Y<sub>8</sub>SbAs<sub>3</sub>Te<sub>4</sub> (R-3m), Y<sub>i</sub><sup>0</sup> center, vs. pure elements, 32 atoms/cell by SG4 (remark: doubtful: it includes the strain energy of another functional's geometry) -> formation energy E<sub>f</sub> 3.77 eV
Sn<sub>2</sub>SSe<sub>3</sub> (Cm) by GW (G₀W₀@PBE) -> calculated minimum direct energy gap 1.561 eV
MoGaO<sub>4</sub> (I4<sub>1</sub>md), (110) face, slab thickness = 9.2 Å by optB88-vdW (remark: doubtful: it includes the strain energy of another functional's geometry) -> surface energy σ 1.05 J/m2
Mg<sub>3</sub>ZnO<sub>4</sub> (Imm2), Ga<sub>Zn</sub> center, site fraction 1/4 by r2SCAN -> calculated largest energy gap near the Fermi level 2.663 eV, calculated energy gap between occupied and unoccupied states 0.000 eV